LaMnGa (P4/nmm) by DFT (PBEsol) (remark: not the ground state) => E_f -0.22 eV/atom
orthorhombic Mo2VN3 (Amm2) by SevenNet-0 (machine-learned potential) => E_f -0.61 eV/atom
Pb2SnSeTe2 (Imm2) by r2SCAN+rVV10 => E_f -0.47 eV/atom
HfZrSn2O8 (C2) by optB86b-vdW (remark: doubtful: it includes the strain energy of another functional's geometry) => E_f -2.75 eV/atom
monoclinic BaSrZnB2O6 (Cm) by DFT (r2SCAN) => E_f -2.73 eV/atom
monoclinic Ag2ZnSiS2TeSe (Cm) by DFT (r2SCAN) => E_f -0.43 eV/atom
orthorhombic Nb3RuCN2 (Imm2) by PET-MAD-S 1.6 (machine-learned potential) => E_f -0.69 eV/atom
tetragonal Cd3Mg2S5 (I-4m2) by PET-OMAD-S (machine-learned potential) => E_f -0.95 eV/atom